Simulation summary

- Ti4O3N2 (Pmmm, orthorhombic): r2SCAN meta-GGA formation energy -2.61 eV/atom
- InTaS4 (P1): r2SCAN+rVV10 formation energy -0.91 eV/atom
- copper disulphide (P2/m, monoclinic): r2SCAN+rVV10 formation energy -0.18 eV/atom
- barium orthoborate (R-3m, rhombohedral), no spin: r2SCAN meta-GGA formation energy -3.00 eV/atom
- CrAl2S4 (Fd-3m, cubic): r2SCAN meta-GGA formation energy -1.08 eV/atom
- GaMgTbLa (F-43m, cubic): r2SCAN meta-GGA formation energy -0.37 eV/atom
- ZrMnN2 (P3m1, trigonal): r2SCAN meta-GGA formation energy -1.29 eV/atom
- SnGeO (P21/m): r2SCAN+rVV10 formation energy -0.91 eV/atom
- CoAg4S3 (Pc, monoclinic): r2SCAN+rVV10 formation energy -0.19 eV/atom
- Sm7Cs3Te12 (Pmn2_1, orthorhombic): HSEsol formation energy -1.67 eV/atom
- Zn2MnAs2 (R-3m, rhombohedral): r2SCAN meta-GGA formation energy -0.25 eV/atom
- Ga3TiO6 (C2/m): r2SCAN+U formation energy -2.42 eV/atom
- CuLa3O5 (P2_1/m, monoclinic): r2SCAN meta-GGA formation energy -3.13 eV/atom
- MoSn2O4 (P1, triclinic): r2SCAN+rVV10 formation energy -1.70 eV/atom
- AlGa3Mo8Ta4B16 (Pmmm, orthorhombic): r2SCAN meta-GGA formation energy -0.52 eV/atom
- Al2BeSiN4 (Pc, monoclinic): HSE06 hybrid DFT formation energy -1.39 eV/atom
- Cu3NbO4 (I23): r2SCAN meta-GGA formation energy -1.44 eV/atom
- IrMn2O6 (C2/m, monoclinic): r2SCAN+U formation energy -1.53 eV/atom
- VNb2O5 (Pca2_1, orthorhombic): r2SCAN+U formation energy -2.74 eV/atom
- aluminium orthophosphate (Cmcm, orthorhombic): r2SCAN meta-GGA formation energy -2.81 eV/atom [observed: AlPO4 (berlinite, P3121): formation enthalpy = -1733.9 kJ/mol, or -2.9951 eV/atom (single crystal, 298 K)]
- yttrium oxytelluride (P-3m1, trigonal): r2SCAN+rVV10 formation energy -3.21 eV/atom
- GaMn2Mg (I4/mmm, tetragonal): r2SCAN meta-GGA formation energy -0.07 eV/atom
- CoBiYS5 (P-1, triclinic), no spin: r2SCAN+rVV10 formation energy -1.01 eV/atom
- Ba2Mg3O5 (Cmc21): r2SCAN meta-GGA formation energy -2.84 eV/atom